| Formula | Symmetry | System | Method | Remark | Result |
|---|---|---|---|---|---|
| Rb3OI | Pm-3m, No. 221 | - | LC-ωPBE | - | theoretical VBM–CBM gap 6.88 eV |
| Ca2ZnNSb | P4/mmm, No. 123 | - | HSE06 | - | theoretical VBM–CBM gap 0.00 eV |
| HfSi2 | P6222 | - | r2SCAN | - | mean density of states in a window of roughly ±0.2 eV centred on EF 0.316 states/eV per atom |
| Ti5Ru | P4/mmm | - | PBEsol | - | lowest optical-branch frequency at the BZ center (negative for an imaginary mode) 107.9 cm^-1 |
| Sr2MnSnO6 | I4/m, No. 87 | - | r2SCAN+rVV10 | - | volume 12.0 Å³ per atom |
| TaOBr2I | C2/m, No. 12 | - | HSE06+D3(BJ) | - | bulk modulus K 29 GPa |
| GaAl4N2P3 | I-4m2, No. 119 | (001) plane strained biaxially by +0.8% | r2SCAN | without LO-TO splitting | highest phonon wavenumber at q = 0 (without LO–TO splitting) 607 cm^-1 |
| BaZn2GeSi | I4mm | - | SevenNet-0 (machine-learned potential) | - | volume 21.7 Å³ per atom |
| ScAsS3Se | P1, No. 1 | - | MGGAC | - | directional harmonic mean hole mass ⟨1/mh*⟩⁻¹ 1.728 m_0 |
| GaAl4P4N | P1, No. 1 | - | r2SCAN | - | εs 10.6 |
| NiCu3 | Cmmm | - | LDA | - | heat of formation 0.00 eV/atom |
| ZnCdSSe | Cm, No. 8 | - | r2SCAN | - | highest Gamma-point phonon wavenumber of the calculated cell 297.2 cm^-1; excess enthalpy over a mechanical mixture of Cm Cd2SSe and Cm Zn2SSe 11.58 meV atom⁻¹ |